Simulation summary

CeAgAuGa₂ (P4/nmm, no. 129) | DFT-r2SCAN | total magnetic moment per atom: 0.22 μB per atom
CoCuO₄ (I4₁md, no. 109), at p = 16 GPa | AM05 | total magnetic moment per atom: 0.27 μB per atom
Mn2Ga2AlIn (Pmm2), Pmm2 order with 0% unlike pairs | DFT-HSE06 | total magnetic moment per atom: 0.97 μB per atom
Mn₂Al₃Ga₃ (P2/m, no. 10) | DFT (LDA) | total magnetic moment per atom: 0.40 μB per atom